Simulation summary

- rock-salt ZrN [Fm-3m], F substituting for N, 1 in 16: LDA mean density of states in a window of roughly ±0.4 eV centred on EF 0.330 states/eV per atom
- RhTaTe4 [Pmn2_1, #31]: PBE+D3(BJ) mean density of states in a window of roughly ±0.4 eV centred on EF 0.293 states/eV per atom
- Si4Ge3C [P-43m], neutral O interstitial, 32-atom cell: GFN1-xTB (tight binding) (remark: doubtful) mean density of states in a window of roughly ±0.4 eV centred on EF 0.127 states/eV per atom
- Ru6MoNb [P4/mmm, #123], biaxially strained by +2% in the (001) plane: PBE mean density of states in a window of roughly ±0.4 eV centred on EF 1.070 states/eV per atom
- YLaLu2B16 [Pm, #6]: LDA mean density of states in a window of roughly ±0.4 eV centred on EF 0.116 states/eV per atom
- Ru2TaTi [P4/mmm, #123], neutral Ru antisite on the Ta site, 32-atom supercell: r²SCAN mean density of states in a window of roughly ±0.4 eV centred on EF 0.506 states/eV per atom
- TaWMoP3 [P3m1], neutral P vacancy (next to 3 Mo and 3 Ta), 24-atom cell: WC mean density of states in a window of roughly ±0.4 eV centred on EF 0.515 states/eV per atom
- ZrHf2Se4Te2 [P3m1, #156]: LDA mean density of states in a window of roughly ±0.4 eV centred on EF 0.206 states/eV per atom
- WNbS2Se2 [P3m1, #156]: LDA mean density of states in a window of roughly ±0.4 eV centred on EF 0.387 states/eV per atom
- ordered Hf0.5Ti0.5Si2 [Amm2, #38], neutral Hf vacancy, 30-atom supercell: PBEsol mean density of states in a window of roughly ±0.4 eV centred on EF 0.263 states/eV per atom
- PbBiBa2O6 [C2/m, #12]: revPBE mean density of states in a window of roughly ±0.4 eV centred on EF 0.098 states/eV per atom
- LaPt2Si [R-3m], neutral La vacancy, 32-atom cell: PBEsol mean density of states in a window of roughly ±0.4 eV centred on EF 0.493 states/eV per atom